Calculated properties

Crystal & Symmetry & System & Method & Remark & Hf–B bond-stretching force constant (closest B atom among the neighbours of Hf and of its original site) [eV/Å²] & Hf–B stretching force constant for the 2nd nearest B atom among the neighbors of Hf and of its initial site [eV/Å²] & Longitudinal spring constant between hafnium and its 3rd nearest boron atom among the neighbors of its relaxed and initial positions [eV/Å²] & Hf–As stretching force constant for the 2 nearest As atoms among the neighbors of Hf and of its initial site [eV/Å²] & Longitudinal spring constant between hafnium and its 3rd nearest arsenic atom among the neighbors of its relaxed and initial positions [eV/Å²] & Stretching constant k(Hf–As) for the 4th nearest As among atoms neighboring Hf or its starting site [eV/Å²] \\
\hline
cubic BAs & F-43m & Hf on B's site, charge -1, Hf relaxed off the site, like an interstitial beside a vacancy & HSE & rough, as its electronic state depends on the k-points; rough, as a distortion around the defect is nearly unstable & 11.9 & 8.3 & 7.2 & 11.8 & 12.4 & 7.3 \\